First-principles data

GaGe3C3N (space group Pm, No. 6) | hybrid DFT (HSE06) | ΔE_f: 0.2 eV per atom